Formula  Case  Functional  Remark  ¹¹⁵In nuclear quadrupole coupling constant (C_Q) [MHz]
amorphous 3:1:1 indium-gallium-zinc oxide  In atom (bonded to 5 O; to 6 O without the defect; 3.96 Å from the defect) at interstitial H (charge -1; as a hydroxyl; nearest metals Ga at 2.6 Å, Ga at 2.7 Å, In at 2.7 Å, In at 2.8 Å and In at 3.2 Å)  HSE06 on r2SCAN geometries  such values missed their lab check, which had only other elements; a learned potential made the glass; metals trap two of the electrons, and in HSE06 such forms are almost never as stable as charge +1  -357